Formula  Symmetry  Case  Method  Remark  Result
ordered AlP0.25As0.5Sb0.25  R3m  uniaxial strain ε = +1% along [0001]  GFN1-xTB (tight binding)  -  energy relative to the unstrained cell 0.695 meV/atom; uniaxial stress, positive in tension 1.016 GPa
CdHgZn4Se6  P3m1  -  DFT-PBEsol  -  shear modulus (Hill average) 21.52 GPa; Young's modulus (Hill average) 57.52 GPa; elastic constant C11 85.94 GPa; elastic constant C12 44.77 GPa; elastic constant C13 38.74 GPa
Nb6RuAu  Pm-3  -  DFT-r2SCAN  -  electron-phonon coupling constant λ 0.488; electrons' mean free path at 300 K 3.474 nm
CuHg2GaSe4  I-42m  -  HISS+SOC  -  volume 25.0 Å³/atom
Pd2AuZn3  P4/mmm  external pressure of 5 GPa  HISS  without LO-TO splitting  highest zone-center phonon 214 cm-1
AgAuIn2S4  I-4  -  DFT (LDA)  -  volume 23.3 Å³/atom
Sr2CAs2BrI  Cm  -  DFT-PBEsol  -  formation energy -0.82 eV/atom
wurtzite-derived Mg2PN3  -  -  r2SCAN+D4  without LO-TO splitting  highest zone-center phonon 1010 cm-1